Calculated properties

tetragonal CoCu<sub>3</sub> (space group P4/nmm) by LDA -> average DOS within approximately ±0.2 eV of the Fermi level 0.609 states/eV per atom, degree of spin polarisation around E<sub>F</sub> -38.85 %, G<sub>H</sub> 76.27 GPa, VRH Young's modulus 203.1 GPa, C11 332.9 GPa, C12 90.25 GPa
tetragonal Fe<sub>4</sub>CoNi<sub>3</sub> (space group P4mm) by MACE-MPA-0 (machine-learned potential) -> average volume per atom 11.5 Å³ per atom
Pd3Fe7 (space group C2/m) by r2SCAN -> magnetization M 2.18 Bohr magnetons per atom
tetragonal Ag<sub>2</sub>ZnSnS<sub>4</sub> (space group I-42m) by r²SCAN0 -> calculated energy band gap 2.31 eV
monoclinic RbCrTe<sub>2</sub> (space group C2/c) by TASK -> maximum local spin moment 3.473 μB
tetragonal RuRhCo<sub>2</sub>Al<sub>4</sub> (space group I4/mmm) by HSE06 -> average volume per atom 12.2 Å³ per atom
tetragonal ScZrP<sub>2</sub> (space group P4/mmm) by LDA -> average DOS within approximately ±0.2 eV of the Fermi level 0.356 states/eV per atom, average electron speed at the Fermi level 6.758 10⁵ m/s
trigonal MgZn<sub>5</sub>Se<sub>2</sub>Te<sub>4</sub> (space group P3m1), +0.75% [1-100] uniaxial strain by PET-OMat-S (machine-learned potential) -> E<sub>strained</sub> − E<sub>unstrained</sub> 0.286 meV per atom, uniaxial stress σ (positive in tension) 0.421 GPa